As₄AlGaN₃P₃ (space group P3m1, trigonal); DFT (LDA); density of states within about 0.4 eV of the Fermi level 0.232 states/eV per atom